Calculated properties

At the DFT-r2SCAN level, orthorhombic ordered Mg0.5Cd0.5S0.5Se0.5 (space group No. 25) shows a formation energy per atom of -1.17 eV atom⁻¹. According to DFT-PBE, tetragonal Ag2Se (silver(I) selenide) (space group No. 139) (remark: doubtful: it includes the strain energy of another functional's geometry) has a formation energy per atom of -0.02 eV atom⁻¹. When Ag2Se (α (naumannite), P212121) is measured, the formation enthalpy is -42.73 kJ/mol (solid-state EMF cell). At the PET-OMat-S (machine-learned potential) level, orthorhombic IrNiGe2 (space group No. 26) shows a formation energy per atom of -0.30 eV atom⁻¹. At the DFT-PBE level, orthorhombic Ag2Au2OSe (space group No. 38) shows a formation energy per atom of 0.03 eV atom⁻¹.